Computed values

Within r2SCAN+D4, K3AlGa2Sb3H3 (Cm) (remark: doubtful: it includes the strain energy of another functional's geometry) is found to have a KAlSbH–KGaSbH mixing energy (R3m endmembers as reference) of 1.733 meV/atom.